DFT results

formula & space group & case & method & remark & result \\
\hline
a single Cr adatom on Co(0001) & - & - & transition-state theory on RPBE & the same calculation in r2SCAN+rVV10 missed its lab check on barriers; functionals disagree on its spin; only a scale, as the barrier is under 3 kT & site-to-site jump frequency per path along the easiest direction at 100 °C 1.3e+11 s⁻¹; site-to-site jump frequency per path along the easiest direction at 250 °C 2.8e+11 s⁻¹; site-to-site jump frequency per path along the easiest direction at 400 °C 4.4e+11 s⁻¹ \\
clean (100) surface of silicon with p(2×2) ordering of buckled dimers & - & Si atom (bonded to 4 I) of intact adsorbed SiI4, areal coverage of 0.85 per square nanometer & r2SCAN ΔSCF on r2SCAN+rVV10 geometries & its lab check passed, but had no case like this; at best metastable, as a reacted form is lower; less sure, as electrons probably drifted into a level that the hole pulls down & binding energy Eb of the silicon 2p3/2 level with respect to the vacuum level of the surface without adsorbates (calibrated to one measured line) 106.92 eV; Si 2p3/2 CLS relative to the substrate component 2.67 eV; final-state contribution to the Si 2p3/2 core-level shift relative to the substrate peak -0.32 eV \\
silylation channel of the gas-phase TaF5 + Si2H6 reaction leading to Ta(SiH3)F4 + SiH3F & - & - & ωB97X-D3(BJ) & - & entropy of activation at 298 K with respect to the free reactants (singlet channel, 1 bar standard state) -172.4 J/(mol K); ZPE correction to the singlet barrier height measured from the isolated reactants 9.6 kJ mol⁻¹ \\
clean W(110) & - & reaction [C6H13S]* + HfCl4 → Cl* + [C6H13S]HfCl3 at a full inhibitor layer of hexanethiol (bound by HexSH → C6H13S* + ½ H2; 6.1 per nm²), less one molecule per cell,, 1.48 nm² surface unit cell & r2SCAN+rVV10 & not checked against measurements; the reference layer relaxed to a lower form & ΔEr for non-interacting reactants going to non-interacting products 2.41 eV \\
F loss from RuF4* to give RuF3* and F* on the Al-terminated (100) facet of RuAl already carrying 4.7 I adatoms per nm² & - & 1.07 nm² surface supercell & harmonic transition-state theory on RPBE//rev-vdW-DF2 & the layer rearranges into a higher form than its reference, and a lower one may exist & lg(k_fwd/s⁻¹) at 200 °C 5.0; lg(k_fwd/s⁻¹) at 300 °C 6.5; lg(k_fwd/s⁻¹) at 400 °C 7.5; base-10 logarithm of the per-site reverse rate constant in s⁻¹ at 300 °C and unit coverages -3.2 \\
amorphous In-Ga-Zn oxide (In:Ga:Zn = 1:3:6) & - & O atom (bonded to 1 Ga and 3 Zn; 2.67 Å from the defect) at an O vacancy holding one H (charge -1; as H on metal; the missing O was bonded to 1 Ga and 2 Zn; nearest metals Ga at 1.5 Å, Zn at 1.7 Å, Zn at 1.8 Å, Zn at 2.7 Å and Ga at 3.3 Å) & r²SCAN & not checked against measurements; a learned potential made the glass; metals trap two of the electrons, and in HSE06 such forms are almost never as stable as charge +1; without the cell's charged background, about 0.2 eV higher per unit of positive charge; with the core hole its sign may differ & initial-state O 1s core-level binding energy shift relative to the O average in the defect-free film -0.11 eV; O 1s binding energy shift in the initial-state approximation, relative to the same atom without the defect -0.35 eV \\
4H-SiC (P63mc) with Sn on 1.56% of the Si sites (7.6×10²⁰ cm⁻³) & - & periodic array of neutral dopants, site beside 4 C (hexagonal), at the undoped r2SCAN lattice, site symmetry 3m, no spin-orbit coupling & TASK on r2SCAN geometries & not checked against measurements; another form is close in energy, and other methods may prefer it & electron–dopant coupling strength (RMS matrix element × cell volume, Δk = 1.18 Å⁻¹, 0.00 eV from the CB edge) 10 eV Å³ \\
gas-phase reaction PF2 → PF + F & - & - & a collision-limit estimate on PBE0-D3(BJ) & not checked against measurements & log10 k∞ (s⁻¹), upper bound, 200 °C -37.6; log10 k∞ (s⁻¹), upper bound, 300 °C -28.2; log10 k∞ (s⁻¹), upper bound, 400 °C -21.6 \\
amorphous InGaZnO4 (cooled at 3 K/ps) & - & O atom (bonded to 2 In and 2 Ga; 2.75 Å from the defect) at interstitial H (charge -1; as H on metal; nearest metals Ga at 1.7 Å, Zn at 1.8 Å, Ga at 2.5 Å, In at 2.9 Å and In at 3.2 Å) & r²SCAN & such values missed their lab check; a learned potential made the glass; usually not the lowest form at this charge & C_Q (e²qQ/h) of ¹⁷O -1.02 MHz; EFG asymmetry parameter η 0.49 \\
amorphous Si4O5N2 & - & one N2 molecule, at one cell's bottleneck, in a ring of 7 Si, 3 N and 4 O atoms, centred 2.18 Å from the nearest atom of the undisturbed glass, closest contact N to O 2.36 Å & transition-state theory on r2SCAN+rVV10 & not checked against measurements; a learned potential made the glass; uncertain by an order of magnitude or more; a real film may be far more permeable & decimal logarithm of the permeability P (mol m⁻¹ s⁻¹ Pa⁻¹) of that simulation cell in the dilute-gas limit at 25 °C -54.6; decimal logarithm of the permeability P (mol m⁻¹ s⁻¹ Pa⁻¹) of that simulation cell in the dilute-gas limit at 200 °C -40.2; decimal logarithm of the permeability P (mol m⁻¹ s⁻¹ Pa⁻¹) of that simulation cell in the dilute-gas limit at 400 °C -32.8; decimal logarithm of the permeability P (mol m⁻¹ s⁻¹ Pa⁻¹) of that simulation cell in the dilute-gas limit at 900 °C -25.3 \\
AlH(CH3)Cl on Al/Ir-terminated IrAl(110) & - & - & rev-vdW-DF2 & this method missed its lab check on binding energies; a bond is so stretched that an adsorbate may be little more than its pieces & adsorption Gibbs free energy ΔG_ads(T, p) at T = 200 °C and p = 10 Pa, harmonic approximation -1.71 eV; adsorption Gibbs free energy ΔG_ads(T, p) at T = 300 °C and p = 10 Pa, harmonic approximation -1.45 eV; adsorption Gibbs free energy ΔG_ads(T, p) at T = 400 °C and p = 10 Pa, harmonic approximation -1.19 eV \\
gas-phase dissociative electron attachment e⁻ + Zr(CF3)(OMe)3 → Zr(CF3)(OMe)2⁻ (rearranged) + OCH3 & - & - & r2SCAN-D4//ωB97X-D3(BJ) & not checked against measurements & 0 K thermochemical limit for the reaction 1.71 eV \\
Au_Ru substitutional defect in amorphous Ru37Ta37N26 & - & sample mean, one value per site & PBEsol on r2SCAN geometries & not checked against measurements; a learned potential made the glass; only 1 site gave a value; sites were chosen for an easy hop of the host's atom & Em into a neighbouring V_Ru 0.25 eV; Q − Q_self for the vacancy hop, with Ru as the self-diffusing atom (barrier difference less binding) -0.62 eV \\
isolated slab with 5 metal-atom layers built from bulk Fm-3m ZrO2 in the (111) orientation & - & at +1.5% biaxial strain, bare, held to its symmetry & r2SCAN+rVV10 & not checked against measurements; keeps its phase only while its symmetry is held & surface energy σ (mean of both faces, relative to the equally strained crystal) 1.40 J m-2; total energy referenced to the zero-strain bulk monoclinic phase (space group P21/c) 553.2 meV per cation; ΔE above the lowest-energy configuration found for the same film 55 meV per cation; vacuum-level difference ΔE_vac between the two sides (absolute value) 0.00 eV \\
thermal ALD of RhSi on Si-terminated MnP-type RhSi(011) (axes b < a < c) from Rh(Me-amd)(CO)2, then SiH3N(CH3)2 & - & doses: 10 Pa for 2 s then 100 Pa for 10 s, with 5 s purges, Me-amd: N,N'-dimethylacetamidinate & a mean-field microkinetic model on RPBE//rev-vdW-DF2 (worse than guessing on published processes) & this model missed its lab check; growth from the precursor alone may be false; the precursor already loosens a ligand as it lands; the model has no sink for the precursor's carbon, so any that stays limits growth; unlimited, CVD-like growth from an endless supply of gas, with solid C favoured & net Rh gain per ALD cycle at a substrate temperature of 300 °C 72 atoms/nm²; net Si gain per ALD cycle at a substrate temperature of 300 °C 96 atoms/nm²; net Rh gain per ALD cycle at a substrate temperature of 400 °C 3000 atoms/nm²; net Si gain per ALD cycle at a substrate temperature of 400 °C 3200 atoms/nm² \\
silylation channel of the gas-phase Zn(C2H5)2 + SiH2Cl2 reaction leading to Zn(SiHCl2)(C2H5) + C2H6 & - & - & CCSD(T)//ωB97X-D3(BJ) & not checked against measurements & molar reaction enthalpy ΔrH at T = 298 K -40.2 kJ mol⁻¹ \\
gas-phase abstraction pathway from BBr3 + H to BBr2 + HBr & - & - & transition-state theory with Eckart tunneling on ωB97M-V//ωB97X-D3(BJ) & - & log10 P_rxn (per collision, T = 100 °C, high-pressure limit) -12.5; log10 P_rxn (per collision, T = 200 °C, high-pressure limit) -10.2; log10 P_rxn (per collision, T = 300 °C, high-pressure limit) -8.7; log10 P_rxn (per collision, T = 400 °C, high-pressure limit) -7.6 \\
a-SiO2 (4.1 OH/nm²) & - & RuO4 adsorbed on a full inhibitor layer of octylphosphonic acid (bound by OctPO3H2 + OH* → PC8H18O3* + H2O; 4.1 per nm²), less one molecule per cell,, 1.45 nm² surface unit cell & r2SCAN+rVV10 & one patch of a glass that a learned potential made; the reference layer relaxed to a lower form; the slab has a lower form & shortest Ru–H distance between the molecule and an inhibitor (Ru in the molecule, H in the inhibitor) 2.99 Å; height of the precursor Ru atom above the topmost heavy atom of the undisturbed layer -1.8 Å; sum of the Bader net atomic charges over the adsorbed molecule -0.06 e \\
clean Ga-adatom GaN(000-1)-(2×2) surface & - & reaction AlCl3(g) → AlCl2* + Cl* (dissociative adsorption; AlCl2 goes to the N rest atom and Cl to the Ga adatom) at an adatom and the nearest rest atom (bare Ga and bare N), surface cell area 1.05 nm² & ωB97M-V//r2SCAN+rVV10 & r2SCAN+rVV10 missed its lab check on barriers & surface reaction barrier from the adsorbed reactant, E_act 0.57 eV; saddle-point energy relative to the separated reactants -4.32 eV; Ea,rev 1.18 eV \\
gaseous i-C3F7CN⁻ & - & doublet, much stretched, anion of: heptafluoroisobutyronitrile & ωB97X-D3(BJ) & - & zero-point energy 1.219 eV \\
wurtzite-structure AlN containing 8.33 at.% magnesium and 8.33 at.% titanium relative to total cations & - & film orientation (0001), +2% biaxial strain, single quasi-random Al40Mg4Ti4N48 supercell, mono-domain & LDA & not checked against measurements & C11 330 GPa; C12 124 GPa; C13 120 GPa; C33 232 GPa; C44 116 GPa \\
oxidative attack of H2O2 on the Si–Si bond of Si(SiH3)2(OH)–SiH3 (a cluster representing silicon) in water & - & 6 extra explicit H2O, [etchant] = 1 M, multistep oxidation pathway & ωB97M-V/SMD//B3LYP-D4 & this method missed its lab check & in vacuo electronic energy contribution to the free energy of activation at 25 °C 23.3 kJ mol⁻¹; continuum solvation correction ΔΔG_solv to the free-energy barrier at 25 °C 9.3 kJ mol⁻¹; zero-point energy contribution to the Gibbs free energy of activation at 25 °C -0.7 kJ mol⁻¹; finite-temperature enthalpy correction to the Gibbs free energy barrier (without ZPVE) at 25 °C -1.0 kJ mol⁻¹; entropic component of the activation free energy (−TΔS, 25 °C) 56.8 kJ mol⁻¹ \\
HCN adsorbed on Si-terminated IrSi(011) (axes b < a < c) & - & - & RPBE//rev-vdW-DF2 & the same calculation in rev-vdW-DF2 missed its lab check & adsorbate binding energy (negative = attractive) -0.68 eV; energy of formation from CH4(g), NH3(g) and H2(g) 2.52 eV \\
gas-phase dissociative ionization e⁻ + AlH(NEt2) → AlH + NEt2⁺ (rearranged) + 2 e⁻ & - & - & PBE0-D3(BJ)//ωB97X-D3(BJ) & not checked against measurements & 0 K thermochemical limit for the reaction 7.64 eV \\
β-Si3N4 & P63/m & P on N's site, 6h N site, neutral, P relaxed off the site & GGA-PBEsol & its small supercell probably lowers the symmetry & minimum principal value of the onsite force-constant tensor Φii of the phosphorus atom 8.7 eV/Å²; intermediate principal on-site spring constant k_mid of phosphorus 23.5 eV/Å²; on-site force constant of P along the stiffest direction 33.4 eV/Å² \\
the reaction SiI3OH* → SiI2OH* + I* on Si-terminated tetragonal WSi2(112) & - & - & harmonic transition-state theory on RPBE//rev-vdW-DF2 & - & base-10 logarithm of the per-site reverse rate constant in s⁻¹ at 300 °C and unit coverages -0.6; log10 of the reactive sticking coefficient at 300 °C -8.2 \\
gallium phosphide & P63mc, no. 186 & Holt IDB on the (10-10) plane, after a lateral shift from the ideal structure & PBEsol on r2SCAN geometries & not checked against measurements & fault energy per unit area 473 mJ/m² \\
clean AlN(10-10) & - & reaction Zn (adatom) + Al (top layer) → Zn (top layer) + Al (adatom) (incorporation of an adatom), 1.23 nm² cell & ωB97M-V//r2SCAN+rVV10 & not checked against measurements & incorporation energy (negative if favorable) 1.42 eV \\
[Zn(C2H3O2)2(H2O)4] species in an aqueous medium & - & octahedral, singlet, ligand bound by 2 carboxyl O; ligand, in any protonation state: acetate & ωB97M-V/SMD//B3LYP-D4 with no outer waters & - & Zn IAO atomic charge 1.55 e; mean intrinsic atomic orbital charge per acetate ligand -0.78 e; mean IAO partial charge on the H₂O ligands 0.00 e; IAO partial charge of the most positively charged hydrogen atom 0.428 e \\
AlH(CH3)I* → AlH(CH3)* + I* on the Al-terminated Al3Ti(110) surface & - & - & harmonic transition-state theory on optB88-vdW//rev-vdW-DF2 & the same calculation in rev-vdW-DF2 missed its lab check on barriers & lg(k_fwd/s⁻¹) at 200 °C 11.2; lg(k_fwd/s⁻¹) at 300 °C 11.4; lg(k_fwd/s⁻¹) at 400 °C 11.5; base-10 logarithm of the per-site reverse rate constant in s⁻¹ at 300 °C and unit coverages 11.9; log10 of the reactive sticking coefficient at 300 °C 0.0 \\
a-Al2O3 (7.2 OH/nm²) & - & methylsilane adsorbed, 1.11 nm² periodic slab, gas held at 10 Pa & transition-state theory on ωB97M-V//r2SCAN+rVV10 & not checked against measurements; includes a surface proton's move; one patch of a glass that a learned potential made; the slab has a lower form & log10 of the equilibrium fractional coverage of the molecular (non-dissociated) precursor state at 250 °C, ignoring its reactions -6.5 \\
gas-phase ion-pair formation e⁻ + Ta(NtBu)H2 → Ta(NtBu)H⁺ + H⁻ + e⁻ & - & - & PBE0-D3(BJ)//ωB97X-D3(BJ) & not checked against measurements & 0 K thermochemical limit for the reaction 9.16 eV \\